| Compound | Theory | Remark | Formation energy E_f with respect to bulk wurtzite (P63mc) [meV per cation] |
|---|---|---|---|
| bulk body-centred tetragonal (P42/mnm) GaN | r²SCAN on r²SCAN+rVV10 geometries | not checked against measurements | 112.8 |